First-principles data

| Compound | System | Functional | Remark | Transition-state Bader charge q of the reacting copper atom [e] | Transition-state Bader charge q of the reacting oxygen atom [e] | Transition-state Bader charge q of the reacting carbon atom [e] | Transition-state Bader charge q of the reacting fluorine atom [e] |
|---|---|---|---|---|---|---|---|
| (111) face of Cu2O with no preadsorbed species | etch step CF4(g) → CF3 (near the surface, with no covalent bond to it) + F (on 1 Cu), with the surface's Cu-Cu and Cu-Cu formed (CF4 breaking its C-F bond), periodic slab with a lateral area of 1.24 nm² | r2SCAN+rVV10 | the surface is metastable, as it has a lower form; charges from the smooth valence density | 0.63 | -1.02 | 2.11 | -0.67 |